Calculated properties

A complex of a Cu interstitial defect and a substitutional N impurity at the O site (Cu(i)–N(O)) in corundum (Al2O3) (charge +2, spin 1, about C1 symmetry, nucleus: O with 4 Al at 1.86 to 1.99 Å, 4.59 Å from the atom with the most spin) was studied in DD-PBE0 on HSE06 geometries, where its isotropic ¹⁷O hyperfine constant A_iso equals -4.69 MHz, its uniaxial hyperfine constant b of the oxygen-17 nucleus (A∥ = a + 2b) equals -2.11 MHz, its ¹⁷O NQCC equals 2.42 MHz and its local spin population from Voronoi analysis equals 0.023 electrons. A substitutional S impurity at the O site (S(O)) in monoclinic ZrO2 in P2_1/c (charge +3, spin 1/2, on the O site with 3 Zr at a mean 2.09 Å, about C1 symmetry, nucleus: O with 4 Zr at 2.07 to 2.30 Å, 2.61 Å from the atom with the most spin) was studied in PBEsol on HSE06 geometries (remark: this charge is never the stable one), where its isotropic ¹⁷O hyperfine constant A_iso equals -4.46 MHz, its uniaxial hyperfine constant b of the oxygen-17 nucleus (A∥ = a + 2b) equals -3.10 MHz, its ¹⁷O NQCC equals -1.23 MHz and its local spin population from Voronoi analysis equals 0.020 electrons. Within r2SCAN on HSE06 geometries, a complex of a substitutional Ti impurity at the Hf site and a substitutional F impurity at the O site (Ti(Hf)–F(O)) in ordered Hf0.5Zr0.5O2 in Pc (polar orthorhombic phase, Hf and Zr in alternate (001) planes, charge 0, spin 1/2, on the O site with 2 Hf and 1 Zr at a mean 2.11 Å, about C1 symmetry, nucleus: O with 1 Ti at 2.10 Å, 1 Hf at 2.11 Å and 2 Zr at 2.14 to 2.24 Å, 2.1 Å from the atom with the most spin) (remark: in a test radical the isotropic part was over 25% off the all-electron value) is found to have an isotropic ¹⁷O hyperfine constant A_iso of -0.86 MHz and a uniaxial hyperfine constant b of the oxygen-17 nucleus (A∥ = a + 2b) of -3.19 MHz. A complex of a Hf monovacancy and a substitutional S impurity at the O site (V(Hf)–S(O)) in monoclinic HfO2 in P2_1/c (charge -1, spin 1/2, on the O site with 3 Hf at a mean 2.08 Å, about C1 symmetry, nucleus: O with 3 Hf at 2.05 to 2.10 Å, 2.76 Å from the atom with the most spin) was studied in r2SCAN on HSE06 geometries (remark: this charge is never the stable one; in a test radical the isotropic part was over 25% off the all-electron value), where its isotropic ¹⁷O hyperfine constant A_iso equals -7.68 MHz and its uniaxial hyperfine constant b of the oxygen-17 nucleus (A∥ = a + 2b) equals -2.19 MHz. Within r2SCAN on HSE06 geometries, a complex of an O interstitial defect and a substitutional Mg impurity at the Si site (O(i)–Mg(Si)) in beta-Si3N4 (charge -1, spin 1/2, about Cs symmetry, nucleus: O with 1 N at 1.34 Å and 1 Mg at 2.25 Å, part of the defect and with the most spin) (remark: in a test radical the isotropic part was over 25% off the all-electron value) is found to have an isotropic ¹⁷O hyperfine constant A_iso of -69.0 MHz and a uniaxial hyperfine constant b of the oxygen-17 nucleus (A∥ = a + 2b) of -95.7 MHz. Within DD-PBE0 on HSE06 geometries, Os on Ga's site in β-Ga2O3 in C2/m (charge +2, spin 3/2, on the Ga site with 6 O at a mean 2.00 Å, about Cs symmetry, nucleus: O with 2 Ga at 1.89 Å and 1 Os at 1.94 Å, 1.94 Å from the atom with the most spin) is found to have an isotropic ¹⁷O hyperfine constant A_iso of -3.58 MHz, a uniaxial hyperfine constant b of the oxygen-17 nucleus (A∥ = a + 2b) of -5.04 MHz, a ¹⁷O NQCC of 6.05 MHz and a local spin population from Voronoi analysis of 0.144 electrons. Ge on C's site next to O on C's site in C in Fd-3m (charge +1, spin 1/2, about Cs symmetry, nucleus: O with 2 C at 1.47 Å and 1 Ge at 1.77 Å, part of the defect, 2.09 Å from the atom with the most spin) was studied in hybrid DFT (HSE06), where its isotropic ¹⁷O hyperfine constant A_iso equals -203 MHz, its uniaxial hyperfine constant b of the oxygen-17 nucleus (A∥ = a + 2b) equals -11.7 MHz, its ¹⁷O NQCC equals 10.2 MHz, its nuclear quadrupole coupling asymmetry η equals 0.85, its local spin population from Voronoi analysis equals 0.087 electrons and its l = 0 projected spin population in the atom's PAW sphere equals 0.020 electrons. A substitutional Sc impurity at the Ge site (Sc(Ge)) in rutile GeO2 (charge 0, spin 1/2, about Cs symmetry, nucleus: O with 3 Ge at 1.89 to 1.91 Å, 2.61 Å from the atom with the most spin, mean of 2 alike) was studied in r2SCAN on HSE06 geometries (remark: in a test radical the isotropic part was over 25% off the all-electron value), where its isotropic ¹⁷O hyperfine constant A_iso equals -5.79 MHz and its uniaxial hyperfine constant b of the oxygen-17 nucleus (A∥ = a + 2b) equals -7.76 MHz. A complex of a native O interstitial and a substitutional Sn impurity at the In site (O(i)–Sn(In)) in bixbyite In2O3 in Ia-3 (charge 0, spin 1/2, on the In site with 6 O at a mean 2.19 Å, about C1 symmetry, nucleus: O with 1 Sn at 2.04 Å, 1 In at 2.11 Å and 1 O at 2.14 Å, part of the defect and with the most spin) was studied in hybrid DFT (HSE06) (remark: this charge is never the stable one), where its isotropic ¹⁷O hyperfine constant A_iso equals -42.3 MHz, its uniaxial hyperfine constant b of the oxygen-17 nucleus (A∥ = a + 2b) equals -95.9 MHz, its ¹⁷O NQCC equals -10.3 MHz, its nuclear quadrupole coupling asymmetry η equals 0.71, its local spin population from Voronoi analysis equals 0.601 electrons and its l = 0 projected spin population in the atom's PAW sphere equals 0.010 electrons. A complex of a substitutional N impurity at the O site and a substitutional F impurity at the O site (N(O)–F(O)) in anatase TiO2 (charge +1, spin 1/2, about Cs symmetry, nucleus: O with 3 Ti at 1.91 to 2.00 Å, 2.75 Å from the atom with the most spin, mean of 2 alike) was studied in DD-PBE0 on HSE06 geometries (remark: this charge is never the stable one), where its isotropic ¹⁷O hyperfine constant A_iso equals -10.6 MHz, its uniaxial hyperfine constant b of the oxygen-17 nucleus (A∥ = a + 2b) equals -6.28 MHz, its ¹⁷O NQCC equals 0.89 MHz and its local spin population from Voronoi analysis equals 0.038 electrons. Within hybrid DFT (HSE06), a complex of a substitutional N impurity at the O site and a substitutional N impurity at the O site (N(O)–N(O)) in zircon-type HfSiO4 (charge +1, spin 1/2, about C1 symmetry, nucleus: O with 1 Si at 1.62 Å and 2 Hf at 2.07 to 2.40 Å, 2.62 Å from the atom with the most spin) (remark: a lower, rearranged state exists) is found to have an isotropic ¹⁷O hyperfine constant A_iso of 1.16 MHz, a uniaxial hyperfine constant b of the oxygen-17 nucleus (A∥ = a + 2b) of -5.06 MHz, a ¹⁷O NQCC of -3.10 MHz, a nuclear quadrupole coupling asymmetry η of 0.88, a local spin population from Voronoi analysis of 0.028 electrons and a p-orbital spin population in the atom's PAW sphere of 0.022 electrons. Within DD-PBE0 on HSE06 geometries, a substitutional Te impurity at the O site (Te(O)) in wurtzite ZnO (charge +1, spin 1/2, about C1 symmetry, nucleus: O with 4 Zn at 1.94 to 2.00 Å, 3.21 Å from the atom with the most spin) is found to have an isotropic ¹⁷O hyperfine constant A_iso of -18.2 MHz, a uniaxial hyperfine constant b of the oxygen-17 nucleus (A∥ = a + 2b) of -9.92 MHz, a ¹⁷O NQCC of -1.63 MHz and a local spin population from Voronoi analysis of 0.060 electrons.